Within r2SCAN, manganese chromium vanadium sulfide (MnCrVS4) [Cm] (at T = 600 K) is found to have a lattice thermal conductivity (κl) along [100] of 1.8 W/m·K, a lattice thermal conductivity along the b axis of 2.0 W/m·K and a κL,c of 1.6 W/m·K.
Within r2SCAN, copper tantalum sulfide (CuTaS3) [Pnma] (at T = 600 K) is found to have a lattice component of thermal conductivity (κl) of 3.6 W/m·K, a κ_lat without phonon-isotope scattering of 3.6 W/m·K, a phonon thermal conductivity for a grain size of 100 nm of 2.3 W/m·K, a lattice thermal diffusivity of 1.8 mm²/s, a constant-volume volumetric heat capacity ρc_v of 2.02 MJ/(m³ K) and a heat-capacity-weighted anharmonic linewidth-to-frequency ratio in percent of 4.1.
Within r2SCAN, FeSi2 [Cmce] (at 600 K) is found to have a lattice component of thermal conductivity (κl) of 13 W/m·K, a κ_lat without phonon-isotope scattering of 13 W/m·K, a phonon thermal conductivity for a grain size of 100 nm of 9.8 W/m·K, a lattice thermal diffusivity of 4.0 mm²/s, a constant-volume volumetric heat capacity ρc_v of 3.20 MJ/(m³ K) and a heat-capacity-weighted anharmonic linewidth-to-frequency ratio in percent of 0.73.
Al2MgSe2Te2 [P1] (at T = 300 K) was studied in r2SCAN+rVV10, where its lattice thermal conductivity (κl) along [100] equals 5.4 W/m·K, its lattice thermal conductivity along the b axis equals 5.7 W/m·K and its κL,c equals 7.4 W/m·K.